PbSnS$_{2}$ (space group P2$_{1}$/m) | r2SCAN+rVV10 (remark: the crystal is unstable) | reaction energy for loss of solid sulfur 0.99 eV per S atom
LiScS$_{2}$ (space group R-3m) | r2SCAN+rVV10 | reaction energy for loss of solid sulfur 2.85 eV per S atom | first-step mass loss due to S release 5.5 %
K2CuNbS4 (space group Fddd) | r2SCAN | reaction energy for loss of solid sulfur 1.11 eV per S atom | first-step mass loss due to S release 7.1 %
CsCuHfS3 (space group Cmcm) | r2SCAN | reaction energy for loss of solid sulfur 1.65 eV per S atom | first-step mass loss due to S release 4.5 %